DFT results

formula; case; theory; remark; log10 of the forward rate per vacant site (s⁻¹) from the gas at a reactant partial pressure of 1 Torr and 25 °C; log10 of the forward rate per vacant site (s⁻¹) from the gas at a reactant partial pressure of 1 Torr and 250 °C; log10 of the forward rate per vacant site (s⁻¹) from the gas at a reactant partial pressure of 1 Torr and 600 °C
OH-terminated α-quartz SiO2(0001) (geminal silanols, 9.7 OH/nm²); "etch step (*O)SiF3 + Cl2(g) → *OCl + SiClF3(g) (Cl2 breaking the last Si-O back bond; once the site has reacted with 1 HF), 1.44 nm² cell"; transition-state theory on RPBE//r²SCAN+rVV10; "r2SCAN+rVV10 missed its lab check on barriers; a lower path may exist"; -56.3; -31.4; -18.0